First-principles data

Q: What does PET-OMat-S (machine-learned potential) give for Co₃Ga₂In₂ (R-3m)?
A: The mean atomic volume is 15.3 Å3/atom.

Q: What does r2SCAN give for AgTlRuF6 (F-43m)?
A: The mean atomic volume is 15.3 Å3/atom.

Task: estimate the r2SCAN result for TiPdAu₆ (C2/m) (-1% uniaxial strain along [100]).
Answer: mean atomic volume 16.9 Å3/atom

Q: What does MACE-MPA-0 (machine-learned potential) give for Mn4CoGe (Cmmm)?
A: The mean atomic volume is 11.2 Å3/atom.

Task: estimate the r2SCAN result for Nb3Si2 (P4/mbm) (-1.6% biaxial strain in the (100) plane).
Answer: mean atomic volume 15.5 Å3/atom

Task: estimate the PBEsol result for Pd₄NiCuSn₂ (Pmmm).
Answer: mean atomic volume 14.8 Å3/atom

Task: estimate the PET-OMat-S (machine-learned potential) result for Te₂SeSO₈ (Cm) (+0.5% uniaxial strain along [010]).
Answer: mean atomic volume 16.4 Å3/atom

Task: estimate the r2SCAN+rVV10 result for SiSb₂Te₄ (R-3m) (R-3m order with 40% unlike pairs).
Answer: mean atomic volume 30.4 Å3/atom

Task: estimate the PBEsol result for CoAu₃C₆N₆ (P-31m) (remark: doubtful: two programs disagree under PBEsol).
Answer: mean atomic volume 17.3 Å3/atom

Task: estimate the LDA result for Cu₂ZnO₄ (Fd-3m) (remark: doubtful).
Answer: mean atomic volume 9.9 Å3/atom

Task: estimate the MACE-MPA-0 (machine-learned potential) result for Hf₈GaN₄ (I4/m).
Answer: mean atomic volume 15.3 Å3/atom

Q: What does SOGGA give for Nb5Mo3 (P4/mmm)?
A: The mean atomic volume is 16.4 Å3/atom.

Task: estimate the r2SCAN result for Sr₂Ca₂As₂Se (I4/mmm) (at 1 GPa).
Answer: mean atomic volume 31.5 Å3/atom

Q: What does PBEsol give for Hf₄Zn₂Ga₅ (P2/m)?
A: The mean atomic volume is 17.0 Å3/atom.

Q: What does PET-MAD-S 1.6 (machine-learned potential) give for Zr₂WSi₂ (P4/mbm)?
A: The mean atomic volume is 16.9 Å3/atom.

Task: estimate the PBEsol result for Cu₄Ag₃In₃Sn₂ (R3m).
Answer: mean atomic volume 19.3 Å3/atom